| Formula | Functional | Remark | E_a from the adsorbed reactant [eV] |
|---|---|---|---|
| CHCHCHCCCHO(a) → CHCCCHO(a) + C₂H₂(a) on the molybdenum (110) surface | optB88-vdW//rev-vdW-DF2 | the same calculation in rev-vdW-DF2 missed its lab check | 0.55 |
| CH₃N(C)CH(a) → CH₃NCH(a) + C(a) on the rhodium (111) surface | RPBE//rev-vdW-DF2 | - | 0.97 |
| decomposition of surface-bound CH₂C(C)C(CH)CH₂ to surface-bound CH₂C(C)C(C)CH₂ and hydrogen adatom on Ru(101̄5) | RPBE//rev-vdW-DF2 | - | 0.41 |
| the reaction CCN* → CN* + C* on Ir(211) | rev-vdW-DF2 | this method missed its lab check | 0.96 |
| decomposition of surface-bound CH₂CHCHCHCHCHCC to surface-bound CHCHCHCHCHCHCC and hydrogen adatom on Cu(111) | RPBE//rev-vdW-DF2 | - | 1.81 |
| bond scission in SiClI* yielding SiI* + Cl* on hexagonal MoSi₂(101̄1) terminated by Si atoms | rev-vdW-DF2 | this method missed its lab check; the surface itself rearranges | 0.27 |